We ran r²SCAN on the (11-20) facet of IrRh2CoAl4 in #166 (6.2 Å film) and found that its surface energy σ is 2.04 J m-2.
When a Sn substitutional on P (SnP) (site 3 of 3) in In7NP6 in #8 (1 in 12) is calculated with PET-OMAD-S+D3(BJ) (machine-learned potential), the substitution energy E_sub is 1.46 eV.